First-principles data

formula; method; remark; result
In0.125Ga0.875N/GaN on GaN(0001); HSE06 + spin-orbit coupling; this method failed a lab check: barrier for holes; hole barrier from In0.125Ga0.875N into GaN 0.137 eV
β-Al0.25In0.5Ga1.25O3–β-Al0.75In0.25GaO3 heterointerface, coherently strained to (−201)-oriented β-Al0.75In0.5Ga0.75O3; a dielectric-dependent hybrid + spin-orbit coupling; this method failed a lab check: barrier for holes; hole barrier from β-Al0.25In0.5Ga1.25O3 into β-Al0.75In0.25GaO3 0.253 eV
NaNbO3/NaSbO3 on SrTiO3(001); a dielectric-dependent hybrid + spin-orbit coupling; -; "hole barrier from NaNbO3 into NaSbO3 0.585 eV; computed band gap of NaNbO3 3.48 eV; computed band gap of NaSbO3 3.31 eV"
NaSbO3–BiGaO3 heterointerface, coherently strained to (001)-oriented LSAT; a dielectric-dependent hybrid + spin-orbit coupling; -; "hole barrier from NaSbO3 into BiGaO3 -1.78 eV; computed band gap of NaSbO3 3.63 eV; computed band gap of BiGaO3 3.34 eV"